[DFT-r2SCAN] heavily F-doped α-Ga₂O₃ (R-3c), [F] = 6.5×10²⁰ cm⁻³ (1.04% of O sites), periodic array of neutral dopants, at the undoped r2SCAN lattice, site symmetry 2 (remark: not checked against measurements): mean radius R1 of the first coordination shell of F = 2.151 Å, shortest bond length around F = 2.022 Å, maximum nearest-neighbor (NN) distance d_max of F = 2.279 Å, off-site displacement of the fluorine atom = 0.13 Å, mean undoped-host bond length at the substitution site = 1.999 Å